Simulation summary

compound  case  method  remark  log10 of the ratio of the uptake rate on Cu(111) to that on SiO2 at 150 °C  log10 of the ratio of the uptake rate on Cu(111) to that on SiO2 at 250 °C  log10 of the ratio of the uptake rate on Cu(111) to that on SiO2 at 350 °C
clean Cu(111) vs. amorphous SiO2 with 4.1 OH/nm²  initial uptake of tetrakis(dimethylamido)zirconium with no inhibitor, at 10 Pa precursor  transition-state theory on rev-vdW-DF2//r2SCAN+rVV10 (no better than guessing on published processes)  this method missed its lab check on sticking probabilities; first steps on ideal surfaces, not a film's selectivity; one patch of a glass that a learned potential made; the slab has a lower form; this approach missed its lab check on selectivity; uptake on Cu(111) may be too high; uptake on SiO2 may be too high  -0.1  -1.1  -2.2